DFT results

beta-Si3N4 [P63/m], P on Si's site next to P on Si's site, charge -1, spin 1/2, about C1 symmetry, nucleus: N with 3 Si at 1.72 to 1.74 Å, 3.04 Å from the atom with the most spin by HSE06 (remark: this charge is never the stable one) => ¹⁴N principal hyperfine coupling constant (smallest in magnitude) 2.78 MHz, ¹⁴N HFC principal value A_ii (second largest in magnitude) 2.86 MHz, ¹⁴N HFC tensor principal value of greatest magnitude 8.04 MHz, core-polarization contribution to the ¹⁴N isotropic hyperfine coupling constant -1.55 MHz
low quartz (silica), N-N pair (N_O–N_O), charge +1, spin 1/2, about C1 symmetry, nucleus: N with 1 N at 1.38 Å and 2 Si at 1.85 to 1.86 Å, part of the defect, 1.38 Å from the atom with the most spin by HSE06 => ¹⁴N principal hyperfine coupling constant (smallest in magnitude) -2.69 MHz, ¹⁴N HFC principal value A_ii (second largest in magnitude) -3.24 MHz, ¹⁴N HFC tensor principal value of greatest magnitude 70.8 MHz, core-polarization contribution to the ¹⁴N isotropic hyperfine coupling constant -24.3 MHz
disilicon dinitride oxide (Si2N2O) [Cmc21], silicon–oxygen divacancy (V_Si–V_O), charge -1, spin 1/2, about C1 symmetry, nucleus: N with 2 Si at 1.63 Å, 2.98 Å from the atom with the most spin by HSE06 => ¹⁴N principal hyperfine coupling constant (smallest in magnitude) 14.7 MHz, ¹⁴N HFC principal value A_ii (second largest in magnitude) 14.9 MHz, ¹⁴N HFC tensor principal value of greatest magnitude 24.1 MHz, core-polarization contribution to the ¹⁴N isotropic hyperfine coupling constant -2.74 MHz
gallium nitride (GaN), Ti at an interstitial site, charge +1, spin 3/2, about C3v symmetry, nucleus: N with 4 Ga at 1.92 to 2.05 Å and 1 Ti at 2.18 Å, 2.18 Å from the atom with the most spin, mean of 3 alike by HSE06 (remark: the ground state is unsure) => ¹⁴N principal hyperfine coupling constant (smallest in magnitude) 0.26 MHz, ¹⁴N HFC principal value A_ii (second largest in magnitude) 2.45 MHz, ¹⁴N HFC tensor principal value of greatest magnitude 3.54 MHz, core-polarization contribution to the ¹⁴N isotropic hyperfine coupling constant -1.68 MHz
aluminum nitride (AlN), C at an interstitial site, charge +3, spin 1/2, about C3v symmetry, nucleus: N with 4 Al at 1.83 to 1.91 Å, 3.41 Å from the atom with the most spin, mean of 3 alike by HSE06 (remark: this charge is never the stable one; a lower, rearranged state exists) => ¹⁴N principal hyperfine coupling constant (smallest in magnitude) 1.58 MHz, ¹⁴N HFC principal value A_ii (second largest in magnitude) 1.64 MHz, ¹⁴N HFC tensor principal value of greatest magnitude 2.82 MHz, core-polarization contribution to the ¹⁴N isotropic hyperfine coupling constant -0.26 MHz
h-BN [P63/mmc], vacancy of B, at the measured lattice, charge -2, spin 1/2, about Cs symmetry, nucleus: N with 3 B at 1.43 to 1.47 Å, 2.47 Å from the atom with the most spin, mean of 2 alike by HSE06 => ¹⁴N principal hyperfine coupling constant (smallest in magnitude) 6.20 MHz, ¹⁴N HFC principal value A_ii (second largest in magnitude) 6.23 MHz, ¹⁴N HFC tensor principal value of greatest magnitude 9.81 MHz, core-polarization contribution to the ¹⁴N isotropic hyperfine coupling constant -0.99 MHz
beta-gallium(III) oxide, vacancy-N pair (V_Ga–N_O), charge -1, spin 1/2, on the Ga site with 4 O at a mean 1.84 Å and the O site with 3 Ga at a mean 1.87 Å, about C1 symmetry, nucleus: N with 1 O at 1.34 Å and 2 Ga at 1.93 to 2.12 Å, part of the defect and with the most spin by HSE06 (remark: this charge is never the stable one) => ¹⁴N principal hyperfine coupling constant (smallest in magnitude) -2.02 MHz, ¹⁴N HFC principal value A_ii (second largest in magnitude) -4.68 MHz, ¹⁴N HFC tensor principal value of greatest magnitude 100 MHz, core-polarization contribution to the ¹⁴N isotropic hyperfine coupling constant -34.7 MHz
monoclinic hafnia [P21/c], N-for-O substitution, charge +2, spin 1/2, on the O site with 3 Hf at a mean 2.08 Å, about C1 symmetry, nucleus: N with 1 O at 1.39 Å and 2 Hf at 2.14 to 2.24 Å, part of the defect and with the most spin by HSE06 => ¹⁴N principal hyperfine coupling constant (smallest in magnitude) -5.35 MHz, ¹⁴N HFC principal value A_ii (second largest in magnitude) -7.70 MHz, ¹⁴N HFC tensor principal value of greatest magnitude 115 MHz, core-polarization contribution to the ¹⁴N isotropic hyperfine coupling constant -40.3 MHz